Q: What does GGA-PBEsol give for HgAsP (R3m)?
A: The density of electronic states g(E) within roughly 0.2 eV on either side of the Fermi level is 0.066 states/eV per atom, the shear modulus (VRH average) is 13.10 GPa, the modulus of elasticity (Hill average) is 33.47 GPa, the C11 is 91.57 GPa, the C12 is 22.62 GPa and the C13 is 15.37 GPa.